Calculations on a surface Ru atom (bonded to H, O and 9 Ru; 1.1 Å below the adsorbate-free surface's top heavy atom; one of 2 alike) beside reacted SiH3(NiPr2) (split into C6H14NSi (on O and Ru) and 3 × H (on Ru)) on O(2×2)/Ru(0001) surface with hcp-site O at 1/4 ML coverage (coverage 0.99 per nm²) with PBEsol ΔSCF on r2SCAN+rVV10 geometries (remark: its lab check passed, but had no case like this; other products may be lower) yield a core-level Ru 3d5/2 binding energy (from the Fermi level, calibrated to one measured line) of 279.99 eV and a core-level Ru 3d5/2 binding-energy shift (relative to the substrate's own line) of -0.01 eV.

With PBEsol ΔSCF on r2SCAN+rVV10 geometries, we obtain for a surface Ru atom (bonded to 6 Al and 4 Ru, and to 2 C of the adsorbate; 0.2 Å above the adsorbate-free surface's top heavy atom) beside intact adsorbed tricarbonyl(2,3-dimethylbutadiene)ruthenium on pristine RuAl(110) (coverage 1.00 per nm²) (remark: its lab check passed, but had no case like this; its calibration, in a metal, may not carry over; at best metastable, as a reacted form is lower) a core-level Ru 3d5/2 binding energy (from the Fermi level, calibrated to one measured line) of 279.24 eV.